Computed values

| Compound | System | Functional | Remark | Result |
|---|---|---|---|---|
| Ta solute at the Σ9(114)[1-10] STGB in fcc Cu | solute on the Cu site 3.2 Å away from the interface plane, boundary area of 1.08 nm² per solute atom | r²SCAN | this method missed its lab check | solute segregation energy, referenced to a substitutional site in bulk Cu (negative values favour segregation) -0.02 eV |
| W at the Cu(111)/TiN(111) coincidence interface with N-terminated TiN | area per solute 0.66 nm², supercell with 4:3 surface cells, rotation angle 30°, in-plane strains in TiN of -2.4% and -2.4% | GGA-PBEsol | not checked against measurements; an idealized interface, with no sites tried inside the TiN; the two sides sheared, so it depends on the coverage | solute segregation energy to the lowest-energy site from a substitutional site in bulk Cu (negative if bound) -2.00 eV |